MgMnGe (P4/nmm) / PET-OMat-S (machine-learned potential) / min. optical phonon freq. at Γ (imag. as negative): 122.8 cm-1
tetragonal ScRuSn5 (P4/mmm) / PET-OMat-S (machine-learned potential) / min. optical phonon freq. at Γ (imag. as negative): -40.14 cm-1
HfTiMn3Ge4 (Fmm2) / MACE-MPA-0 (machine-learned potential) / min. optical phonon freq. at Γ (imag. as negative): 77.78 cm-1
rhombohedral AuNi2IO6 (R3) / PET-OMat-S (machine-learned potential) / min. optical phonon freq. at Γ (imag. as negative): 49.75 cm-1
Mo7Co (R-3m) / PBEsol (remark: not the ground state) / min. optical phonon freq. at Γ (imag. as negative): 126.6 cm-1
tetragonal Ni4In3 (I4/mmm) / MACE-MPA-0 (machine-learned potential) (remark: doubtful: it relaxed to a cell whose proportions differ from the given one's by over 8%) / min. optical phonon freq. at Γ (imag. as negative): 49.60 cm-1
rhombohedral Ba2SnAl (R3m) / PET-OMat-S (machine-learned potential) / min. optical phonon freq. at Γ (imag. as negative): 56.38 cm-1
NiAuCo3In (P-6m2) / PET-OMat-S (machine-learned potential) / min. optical phonon freq. at Γ (imag. as negative): -46.74 cm-1